Q: What does DFT (r2SCAN) give for monoclinic GaIn2N3 (No. 9)?
A: The calculated density is 6.697 g/cm3, the ⟨dNN⟩ is 2.024 Å, the a is 5.912 Å, the lattice parameter b is 10.29 Å, the unit-cell parameter c is 5.889 Å and the cell angle beta (conventional cell) is 109.0 °.

Q: What does DFT (r2SCAN) give for monoclinic Mg3ScRu2Ir2Zn4 (No. 8)?
A: The calculated density is 8.942 g/cm3, the ⟨dNN⟩ is 2.643 Å, the a is 6.362 Å, the lattice parameter b is 8.555 Å, the unit-cell parameter c is 6.780 Å and the cell angle beta (conventional cell) is 103.6 °.

Q: What does DFT (r2SCAN) give for Zr4Fe3RuCo16 (P-43m)?
A: The calculated density is 8.539 g/cm3, the ⟨dNN⟩ is 2.513 Å, the a is 6.743 Å, the average nearest-neighbor distance around Fe (CN = 16) is 2.826 Å and the average nearest-neighbor distance around Ru (CN = 16) is 2.827 Å.

Task: estimate the DFT (PBEsol) result for triclinic Zn7HgSe2Te4S2 (No. 1).
Answer: calculated density 5.771 g/cm3, ⟨dNN⟩ 2.453 Å, a 7.931 Å, lattice parameter b 7.935 Å, unit-cell parameter c 8.245 Å and average nearest-neighbor distance around Zn (CN = 4) 2.519 Å